Calculated properties

initially bare Cu(111), then modified (added Cl: 18.2 per nm²), recoil ejection of Cl from the surface, kick along the outward normal to the Cl atom, which has 2 Cl-Cu bonds to the surface and is outermost, 0.66 nm² cell at 0 K, one trajectory after a recoil of 4.337 eV | r²SCAN molecular dynamics | local moment μ_Cl (within atomic spheres, t = 10.64 fs): 0.00 μ_B | local moment μ_Cl (within atomic spheres, t = 23.57 fs): 0.00 μ_B | local moment μ_Cl (within atomic spheres, t = 39.36 fs): 0.00 μ_B | local moment μ_Cl (within atomic spheres, t = 58.95 fs): 0.31 μ_B | local moment μ_Cl (within atomic spheres, t = 78.18 fs): 0.40 μ_B
polar Pca2₁ HfO$_2$ containing Mg on 6.25% of cation sites together with compensating O-site vacancies on 3.12% of O sites, clamped to the polar phase's (001) plane at -2% biaxial strain, in its own lowest orientation, one quasi-random Hf30Mg2O62 cell | PBEsol (remark: not checked against measurements) | smallest pseudocubic lattice constant: 4.923 Å | intermediate axis length of the pseudocubic unit cell: 5.099 Å | long-axis lattice parameter of the pseudocubic cell: 5.234 Å
amorphous Ga-Zn-O with Ga:Zn = 1:5, Ga atom (bonded to 4 O; 2.23 Å from the defect) at interstitial H (charge -1; as a hydroxyl; nearest metals Ga at 2.2 Å, Ga at 2.5 Å, Zn at 2.6 Å, Zn at 2.6 Å and Zn at 2.9 Å) | LAK on r²SCAN geometries (remark: such values missed their lab check; a learned potential made the glass; it may ionize in a larger cell; metals trap two of the electrons, and in HSE06 such forms are almost never as stable as charge +1) | C_Q (e²qQ/h) of ⁷¹Ga: -12.7 MHz
cubic diamond (carbon), substitutional Se atom (SeC), charge +1, 1 unpaired electron | PBEsol (remark: from a small supercell, whose images affect the defect strongly) | Se–C interatomic distance (2 closest C neighbours): 1.80 Å | Se–C stretching force constant for the 2 nearest C neighbors: 18.3 eV/Å² | d(Se–C) for the 3rd nearest C atom: 1.82 Å | Se–C bond-stretching force constant k (3rd closest C atom): 11.5 eV/Å² | 4th shortest Se–C interatomic distance: 1.83 Å | bond-stretching force constant k between Se and its 4th closest C atom: 18.3 eV/Å²
Ga7AlAs8 (space group F-43m), Hf on Al's site, an ordered alloy | r2SCAN | N$_{unpaired}$ (q = +1): 0.0 | N$_{unpaired}$ (q = 0): 1 | Hf local moment for q = 0 (PAW sphere): 0.45 μ_B
near-interfacial V_O defect with one N atom added, a-HfO$_2$ on a-SiO$_2$, model #2, 0.3 Å into the amorphous HfO2 from interface 1 | r2SCAN (remark: one site in one model; the glass itself may hold the carrier; the passivant doesn't stay bonded at the defect; includes a wider rearrangement of the stack; its depth differs with its charge; the same calculation in HSE06 missed its lab check) | Fermi level above the amorphous HfO$_2$ VBM at which charge states +5 and +4 have equal formation energy: 0.20 eV | Fermi level above the amorphous HfO$_2$ VBM at which charge states +4 and +1 have equal formation energy: 0.51 eV
bare Al(111), band of the antisymmetric deformation of CH3 bonded to C (5 modes per cell) at the reacting site after the step Ru(dmbd)(CO)3 → Ru(dmbd)(CO)2* + CO* (dmbd = 2,3-dimethylbutadiene), 1.1 nm² cell | rev-vdW-DF2 (remark: not checked against measurements; the product may have lower forms) | integrated IR absorption intensity per cell, polarised along the surface normal: 11 km/mol
amorphous mixed oxide of indium, gallium and zinc in the atomic proportions 3:2:1, Zn atom (bonded to 4 O at 1.93 to 2.20 Å), defect-free, quenched sample 5 | LAK on r²SCAN geometries (remark: such values missed their lab check; a learned potential made the glass) | ⁶⁷Zn quadrupole coupling constant (C_Q): -26.8 MHz